## rutile (TiO2), (100) slab, 9.2 Å film
HSE06 results
CBM depth below vacuum: 4.72 eV
measured: TiO2 (rutile, P42/mnm): electron affinity = 4 eV

## Sr3CrN3(0001) surface (space group P63/m, No. 176), 5.3 Å film
GGA-PBE results
remark: doubtful
CBM depth below vacuum: 1.90 eV

## Ca2SeTe(11-20) surface (space group R-3m, No. 166), 6.5 Å film
LDA results
CBM depth below vacuum: 2.86 eV

## WMoSe4 (space group C2/m), sheet, 2 layers
LDA results
CBM depth below vacuum: 4.16 eV